Computed values

compound	space group	case	functional	remark	ΔEf [eV/atom]	observed
HgRu2P	Cmcm	-	PET-OMat-S (machine-learned potential)	-	-0.14	-
NbNi3	P6_3/mmc	-	r2SCAN	-	-0.27	NbNi3 (δ): formation enthalpy -130 kJ/mol, or -0.33 eV/atom
CaPd2SiP	I4mm	-	SevenNet-l3i5 (machine-learned potential)	-	-0.86	-
PdAg2Au2	Pmmn	2 + 2 superlattice	PBEsol	-	-0.07	-
Cs2LuScTe4	R-3m	1 + 1 superlattice	r2SCAN	-	-1.53	-
Pt2B	P6_3/mmc	-	vdW-DF3-opt1	-	-0.18	-
BaSrGaNbO6	F-43m	1 + 1 superlattice	optB88-vdW	doubtful: it includes the strain energy of another functional's geometry	-3.14	-
RuPt4Au	Amm2	-	PET-OMat-S (machine-learned potential)	-	0.11	-
PdZnO2	R-3m	-	MS-B86bl	doubtful: it includes the strain energy of another functional's geometry	-0.60	-
MnFe3	P4/mmm	-	r2SCAN	doubtful: it includes the strain energy of another functional's geometry	0.16	-
Pt2Rh2CuAl3	Pmmm	1 + 1 superlattice	optB88-vdW	doubtful: it includes the strain energy of another functional's geometry	-0.85	-
ordered CaAl2Sn0.5Ge0.5	Cmmm	-	LDA	doubtful: it includes the strain energy of another functional's geometry	-0.26	-